| Crystal | Symmetry | Functional | Surface energy [J/m²] |
|---|---|---|---|
| (01-3)-oriented Mo4BiLu7O24 surface | P1 | r²SCAN+U | 0.84 |
| (100)-oriented Al3MgGeN5 surface | P2_1 | GGA-PBEsol | 2.05 |